## a-Al2O3 slab with 7.2 surface OH per nm², reaction O-[C4H12NSi]* + MoO2Br2 → O-MoOBr2(O[C4H12NSi])* at a full inhibitor layer of bis(dimethylamino)dimethylsilane (bound by SiMe2(NMe2)2 + H* → SiC4H12N* + C2H7N; 1.8 per nm²), 1.11 nm² supercell
r2SCAN+rVV10 results
remark: not checked against measurements; from a constrained structure, not a true saddle; one patch of a glass that a learned potential made; the slab has a lower form
transition-state energy (relative to the separated reactants): 1.09 eV
activation barrier (from the adsorbed state): 2.41 eV

## pristine TiN(100), reaction MoCl5 → MoCl4* + Cl* at a full inhibitor layer of ethanol (bound by EtOH → C2H5O* + ½ H2; 6.7 per nm²), 1.78 nm² supercell
optB88-vdW//r2SCAN+rVV10 results
remark: not checked against measurements; an unconfirmed saddle
transition-state energy (relative to the separated reactants): -0.40 eV
shift of the transition-state energy by the inhibitor (inhibited less uninhibited surface, each at its best site): 4.67 eV

## methylated amorphous SiO2 with 2.8 Si-CH3/nm² and 1.4 OH/nm² (model of SiOCH), reaction O-H* + RuCpEt(CO)2 → O-Ru(C5H5)(CO)2* + C2H6 (RuCpEt(CO)2 = dicarbonyl(cyclopentadienyl)(ethyl)ruthenium) at a full inhibitor layer of bis(dimethylamino)dimethylsilane (bound by SiMe2(NMe2)2 + H* → SiC4H12N* + C2H7N; 0.7 per nm²), 1.45 nm² supercell
rev-vdW-DF2//r2SCAN+rVV10 results
remark: not checked against measurements; an unconfirmed saddle; one patch of a glass that a learned potential made; the slab may have a lower form
transition-state energy (relative to the separated reactants): 1.63 eV
activation barrier (from the adsorbed state): 2.23 eV
shift of the transition-state energy by the inhibitor (inhibited less uninhibited surface, each at its best site): 0.79 eV

## amorphous HfO2 with 6.7 OH per nm², reaction O-H* + HfCp(NMe2)3 → O-Hf(C5H5)(NMe2)2* + HNMe2 (HfCp(NMe2)3 = (cyclopentadienyl)tris(dimethylamido)hafnium), 1.19 nm² cell
r2SCAN+rVV10 results
remark: this method missed its lab check on barriers; a lower path may exist; one patch of a glass that a learned potential made
transition-state energy (relative to the separated reactants): -1.73 eV

## amorphous Si3N4 film surface with NH2 and NH site densities of 4.3 and 4.3 nm⁻², respectively, reaction N-H* + MoO2Cl2 → N-MoO2Cl* + HCl at a full inhibitor layer of phenol (bound by phenol → C6H5O* + H*; 1.7 per nm²), less one molecule per cell,, 1.16 nm² supercell
rev-vdW-DF2//r2SCAN+rVV10 results
remark: not checked against measurements; its edge-sharing tetrahedra may be unusually reactive; one patch of a glass that a learned potential made; the slab has a lower form
transition-state energy (relative to the separated reactants): -0.40 eV
activation barrier (from the adsorbed state): 0.87 eV
reaction energy (from the separated reactants to the separated products): -0.21 eV

## clean (0001) facet of Ru, reaction HfCp(NMe2)3 → Hf(C5H5)(NMe2)2* + NMe2* (HfCp(NMe2)3 = (cyclopentadienyl)tris(dimethylamido)hafnium) at a full inhibitor layer of C6H6 (bound by C6H6 → C6H6*; 2.5 per nm²), 1.57 nm² supercell
rev-vdW-DF2//r2SCAN+rVV10 results
remark: not checked against measurements; includes a rearrangement of the surface; the inhibitors move aside, over an unknown barrier
transition-state energy (relative to the separated reactants): 1.99 eV
activation barrier (from the adsorbed state): 2.69 eV
shift of the transition-state energy by the inhibitor (inhibited less uninhibited surface, each at its best site): 3.77 eV

## clean (110) facet of W, reaction Ru(EtCp)2 → C14H17Ru* + H* (by C-H scission; Ru(EtCp)2 = bis(ethylcyclopentadienyl)ruthenium) at a full inhibitor layer of bis(dimethylamino)dimethylsilane (bound by SiMe2(NMe2)2 → SiC4H12N* + C2H6N*; 1.3 per nm²), less one molecule per cell,, 1.48 nm² supercell
rev-vdW-DF2//r2SCAN+rVV10 results
remark: not checked against measurements
transition-state energy (relative to the separated reactants): -2.23 eV
activation barrier (from the adsorbed state): 0.60 eV
shift of the transition-state energy by the inhibitor (inhibited less uninhibited surface, each at its best site): 1.22 eV
reaction energy (from the separated reactants to the adsorbed products): -3.16 eV

## clean (110) facet of Mo, reaction Mo(cht)(CO)3 → Mo(cht)(CO)3* (between the inhibitors; Mo(cht)(CO)3 = tricarbonyl(cycloheptatriene)molybdenum) at a full inhibitor layer of ethanol (bound by EtOH → C2H5O* + ½ H2; 5.9 per nm²), less one molecule per cell,, 1.54 nm² supercell
r2SCAN+rVV10 results
remark: not checked against measurements; the inhibitors move aside, over an unknown barrier; the reference layer relaxed to a lower form; the top may be a constrained point on the way into the layer
transition-state energy (relative to the separated reactants): 0.54 eV
activation barrier (from the adsorbed state): 1.15 eV

## hydrogenated amorphous silicon carbonitride (a-SiCN:H, 39 at.% H, Si36N22C28H54 cell), reaction Si-N + H2 → Si-H + H-N of one molecule with one Si-N bond, one representative bond, length 1.78 Å, reacting Si center with 3 N and 1 C neighbors, departing N with 3 Si at 120° and 125° relative to the bond
r2SCAN+rVV10 results
remark: barely checked against measurements; the glass is a bond-switching model; other bonds change too; probably about 0.2 eV too low, to judge by coupled cluster on molecules; the highest of 3 saddles; a higher saddle may lie on the way
transition-state energy (relative to the free gas and the empty glass): 2.25 eV
activation barrier (from the molecule's lowest state beside the bond): 2.33 eV

## a-TiO2 slab with 4.1 surface OH per nm², reaction O-H* + HfCl4 → O-HfCl3* + HCl at a full inhibitor layer of butylphosphonic acid (bound by BuPO3H2 + OH* → PC4H10O3* + H2O; 3.4 per nm²), less one molecule per cell,, 1.46 nm² supercell
optB88-vdW//r2SCAN+rVV10 results
remark: not checked against measurements; from a constrained structure, not a true saddle; one patch of a glass that a learned potential made; the products lie above the transition state; the reference layer relaxed to a lower form
transition-state energy (relative to the separated reactants): 0.46 eV
shift of the transition-state energy by the inhibitor (inhibited less uninhibited surface, each at its best site): 1.85 eV